Calculated properties

At the r2SCAN+rVV10 level, Cu2SiTe3 (Cc) shows a magnetic moment per atom of 0.00 μB/atom.

At the r2SCAN+U level, TiVO4 (I41md) (remark: the magnetic order is undecided) shows a magnetic moment per atom of 0.17 μB/atom.

According to r2SCAN+rVV10, Ag2CdSiSeS3 (Pc) has a magnetic moment per atom of 0.00 μB/atom.

According to r2SCAN meta-GGA, ZrGeSb (P4/nmm) has a magnetic moment per atom of 0.00 μB/atom.

At the r2SCANh level, HgPt3O6 (Cmmm) shows a magnetic moment per atom of 0.00 μB/atom.

According to r2SCAN meta-GGA, Zr2NTe (R3m) has a magnetic moment per atom of 0.00 μB/atom.

According to r2SCAN meta-GGA, ordered Ga0.75Al0.25N (P3m1) has a magnetic moment per atom of 0.00 μB/atom.

At the r2SCAN meta-GGA level, ZrPd2P2 (I4/mmm) shows a magnetic moment per atom of 0.00 μB/atom.

At the r2SCAN+U level, BiCoO(AsO4) (P-1) shows a magnetic moment per atom of 0.00 μB/atom.

According to r2SCAN+rVV10, Zn5SeS4 (I-4) has a magnetic moment per atom of 0.00 μB/atom.

At the r2SCAN meta-GGA level, Ag2CuAsS4 (I-4) shows a magnetic moment per atom of 0.00 μB/atom.

According to r2SCAN+rVV10, Sr2Au3Bi (Fmmm) has a magnetic moment per atom of 0.00 μB/atom.

At the r2SCAN meta-GGA level, Tb2MnSe4 (Fd-3m) (remark: 4f moments left out) shows a magnetic moment per atom of 0.00 μB/atom.

At the optB86b-vdW level, Pb3S2I2 (C2/m) shows a magnetic moment per atom of 0.00 μB/atom.

According to r2SCAN+rVV10, Tb3As2S (Immm) (remark: 4f moments left out) has a magnetic moment per atom of 0.00 μB/atom.

At the r2SCANh level, CaAl2S4 (calcium thioaluminate) (Fddd) shows a magnetic moment per atom of 0.00 μB/atom.

According to r2SCAN meta-GGA, Sr2Fe3O8 (P-1) has a magnetic moment per atom of 0.00 μB/atom.

At the r2SCAN meta-GGA level, Zr5CuIn3 (P-62m) shows a magnetic moment per atom of 0.00 μB/atom.

According to r2SCAN meta-GGA, Mn3Al5 (I4/mmm) has a magnetic moment per atom of 0.00 μB/atom.

According to r2SCAN+U, MnGaSbO5 (Pbam) has a magnetic moment per atom of 0.00 μB/atom.

At the r2SCAN meta-GGA level, La2Pt3Ge (Pmm2) shows a magnetic moment per atom of 0.00 μB/atom.

According to r2SCAN meta-GGA, Ho4H9 (I4/mmm) (remark: 4f moments left out) has a magnetic moment per atom of 0.00 μB/atom.

At the r2SCAN meta-GGA level, DyAl2Ge2 (P-3m1) (remark: 4f moments left out) shows a magnetic moment per atom of 0.00 μB/atom.

According to r2SCAN+rVV10, gamma-caesium lead iodide (Pnma) has a magnetic moment per atom of 0.00 μB/atom.